formula; symmetry; case; theory; remark; slope of migration energy vs. tensile biaxial strain in the (001) plane [meV/%]; minimum strain derivative of the migration barrier over orientations, uniaxial stress along [100] (tensile strain positive) [meV/%]; upper limit over orientations of the slope of hopping barrier versus tensile strain, uniaxial loading along [100] [meV/%]
4H-SiC; P6_3mc; As–vacancy pair moving on the Si sublattice, path: the lowest for long-range travel within one plane, charge -2; DFT-r2SCAN; "a rival form or path lies close; the supercell may bias an open shell's anisotropy; not checked against measurements"; -21; -42; 56